DFT results

Compound	Symmetry	observed	Theory	Result
C30H28O4S4	P-1, no. 2	-	r2SCAN+rVV10 shifted to the HSE06 gap	principal refractive index at 589 nm (25° from a) 1.73; n(589 nm) at 33° from the b axis 1.93; RI at 589 nm (15° from the c axis) 2.07
Y11Ta5O28	Pm	-	r2SCAN shifted to the HSE06 gap	principal refractive index at 589 nm (29° from a) 2.17; RI at 589 nm (29° from the c axis) 2.27; index of refraction along b at a wavelength of 589 nm 2.46
Na3 Nb1 Se6 Sr2	C2/m, no. 12	-	r2SCAN+rVV10 shifted to the HSE06 gap	RI at 589 nm (12° from the c axis) 2.91; index of refraction along b at a wavelength of 589 nm 3.35; principal refractive index at 589 nm (33° from a) 3.40
triclinic Cu4O(AsO4)2	-	-	r2SCAN shifted to the HSE06 gap	index of refraction at 589 nm for light polarized almost perpendicular to the ac-plane 1.89; principal refractive index at 589 nm (45° from a) 2.03; RI at 589 nm (23° from the c axis) 2.05
Cs4 Mn1 S4	P42/nmc, no. 137	-	r2SCAN+rVV10 shifted to the HSE06 gap	index of refraction at 589 nm for light polarized perpendicular to the c-axis 2.08; n (E ∥ c, λ = 589 nm) 2.40
Ba8P5At	I-4	-	r2SCAN+rVV10 shifted to the HSE06 gap	index of refraction at 589 nm for light polarized perpendicular to the c-axis 3.58; n (E ∥ c, λ = 589 nm) 3.54
Ba1 Bi1 H1 K2	P4/mmm, no. 123	-	r2SCAN shifted to the HSE06 gap+SOC	index of refraction at 589 nm for light polarized perpendicular to the c-axis 3.29; n (E ∥ c, λ = 589 nm) 3.00
lead fluoroberyllate (PbBeF4)	I41/amd, no. 141	PbBeF4 (phase not stated): refractive index = 1.62 (at 589 nm, greatest principal value), refractive index = 1.612 (at 589 nm, least principal value)	r2SCAN shifted to the HSE06 gap+SOC	index of refraction at 589 nm for light polarized perpendicular to the c-axis 1.62; n (E ∥ c, λ = 589 nm) 1.65
Mn1 O21 P6 Ta2	P21/c, no. 14	-	r2SCAN+U shifted to the HSE06 gap	principal refractive index at 589 nm (20° from a) 1.73; index of refraction along b at a wavelength of 589 nm 1.74; RI at 589 nm (42° from the c axis) 1.77
Al1 F8 Hg2 Na1	C2/m, no. 12	-	r2SCAN shifted to the HSE06 gap	principal refractive index at 589 nm (23° from a) 1.54; index of refraction along b at a wavelength of 589 nm 1.54; RI at 589 nm (26° from the c axis) 1.59
Ba1 Ga2 O7 Sb2	R32, no. 155	-	r2SCAN shifted to the HSE06 gap	index of refraction at 589 nm for light polarized perpendicular to the c-axis 1.91; n (E ∥ c, λ = 589 nm) 1.82
Na2Pb2USe6	C2/m	-	r2SCAN+rVV10 shifted to the HSE06 gap	refractive index at 589 nm normal to the ab plane 2.86; real part of the refractive index for E ∥ a at 589 nm 3.73; index of refraction along b at a wavelength of 589 nm 3.88
C14H26N2O12Zn	P-1, no. 2	-	r2SCAN+rVV10 shifted to the HSE06 gap	principal refractive index at 589 nm (15° from a) 1.48; n(589 nm) at 24° from the b axis 1.73; RI at 589 nm (32° from the c axis) 1.84
Ce1 H4 Tc1	Ama2, no. 40	-	r2SCAN shifted to the HSE06 gap	real part of the refractive index for E ∥ a at 589 nm 3.95; index of refraction along b at a wavelength of 589 nm 3.34; n (E ∥ c, λ = 589 nm) 3.89
C12H8CuN5S2	P-1, no. 2	-	r2SCAN+rVV10 shifted to the HSE06 gap	RI at 589 nm (47° from the c axis) 1.82; n(589 nm) at 40° from the b axis 1.98; principal refractive index at 589 nm (36° from a) 2.07
Ba2SiSe4	P21/c	-	r2SCAN+rVV10 shifted to the HSE06 gap	principal refractive index at 589 nm (3° from a) 2.45; index of refraction along b at a wavelength of 589 nm 2.45; refractive index at 589 nm nearly normal to the ab plane 2.48
Mg3ZnBr8	R-3m	-	r2SCAN+rVV10 shifted to the HSE06 gap	index of refraction at 589 nm for light polarized perpendicular to the c-axis 1.92; n (E ∥ c, λ = 589 nm) 1.89
Br8 K2 Sn3	C2/m, no. 12	-	r2SCAN+rVV10 shifted to the HSE06 gap	real part of the refractive index for E ∥ a at 589 nm 2.12; index of refraction along b at a wavelength of 589 nm 2.13; refractive index at 589 nm normal to the ab plane 2.14
Cs2 O6 Pb1 Se2	R-3m, no. 166	-	r2SCAN shifted to the HSE06 gap+SOC	index of refraction at 589 nm for light polarized perpendicular to the c-axis 1.95; n (E ∥ c, λ = 589 nm) 1.82
Ba1 Ca1 F7 Fe1	P21/c, no. 14	-	r2SCAN+U shifted to the HSE06 gap	principal refractive index at 589 nm (26° from a) 1.53; index of refraction along b at a wavelength of 589 nm 1.55; RI at 589 nm (28° from the c axis) 1.55
Ir1 Rb1 Te2	R-3m, no. 166	-	r2SCAN+rVV10 shifted to the HSE06 gap	index of refraction at 589 nm for light polarized perpendicular to the c-axis 4.80; n (E ∥ c, λ = 589 nm) 3.05
B1 Fe1 Na3 O7 Si1	P21/m, no. 11	-	r2SCAN+U shifted to the HSE06 gap	index of refraction along b at a wavelength of 589 nm 1.66; real part of the refractive index for E ∥ a at 589 nm 2.09; n (E ∥ c, λ = 589 nm) 3.35
Ca2 O4 Pt1	Cmmm, no. 65	-	r2SCAN shifted to the HSE06 gap	real part of the refractive index for E ∥ a at 589 nm 1.95; index of refraction along b at a wavelength of 589 nm 2.05; n (E ∥ c, λ = 589 nm) 2.22
Ag1 La1 Sr2 Te4	P2/m, no. 10	-	r2SCAN+rVV10 shifted to the HSE06 gap	refractive index at 589 nm nearly normal to the ab plane 2.98; index of refraction along b at a wavelength of 589 nm 3.03; principal refractive index at 589 nm (8° from a) 3.09
Al2 Ga1 In1 O6	C2/c, no. 15	-	r2SCAN shifted to the HSE06 gap	principal refractive index at 589 nm (11° from a) 1.78; index of refraction along b at a wavelength of 589 nm 1.80; RI at 589 nm (14° from the c axis) 1.86
BaCr(BO3)2	P-1	-	r2SCAN+U shifted to the HSE06 gap	principal refractive index at 589 nm (38° from a) 1.97; RI at 589 nm (37° from the c axis) 2.25; n(589 nm) at 31° from the b axis 2.75
F8 Li2 Nb1 Sr1	I-4, no. 82	-	r2SCAN shifted to the HSE06 gap	index of refraction at 589 nm for light polarized perpendicular to the c-axis 1.52; n (E ∥ c, λ = 589 nm) 1.54
Cu1 Li2 N1	Pnma, no. 62	-	r2SCAN shifted to the HSE06 gap	real part of the refractive index for E ∥ a at 589 nm 3.35; index of refraction along b at a wavelength of 589 nm 2.59; n (E ∥ c, λ = 589 nm) 2.88
At1 Hg1 Tl1	P4/nmm, no. 129	-	r2SCAN shifted to the HSE06 gap+SOC	index of refraction at 589 nm for light polarized perpendicular to the c-axis 4.36; n (E ∥ c, λ = 589 nm) 4.53
O12 Pb1 Y6	P-1, no. 2	-	r2SCAN shifted to the HSE06 gap	RI at 589 nm (35° from the c axis) 2.33; n(589 nm) at 41° from the b axis 2.45; principal refractive index at 589 nm (33° from a) 4.14
Ag1 Li1 Pu2 S4	P2/m, no. 10	-	r2SCAN shifted to the HSE06 gap	refractive index at 589 nm normal to the bc plane 2.51; index of refraction along b at a wavelength of 589 nm 3.06; n (E ∥ c, λ = 589 nm) 3.08
B2 H1 O9 P2 Rb1	P21/c, no. 14	-	r2SCAN shifted to the HSE06 gap	RI at 589 nm (33° from the c axis) 1.54; principal refractive index at 589 nm (40° from a) 1.55; index of refraction along b at a wavelength of 589 nm 1.56